B3PW91 run on triclinic La4InGa3O12 [P-1] (remark: doubtful: it includes the strain energy of another functional's geometry) finished: ΔE_mix vs. Pnma LaInO3 and Pnma LaGaO3 = 15.36 meV atom⁻¹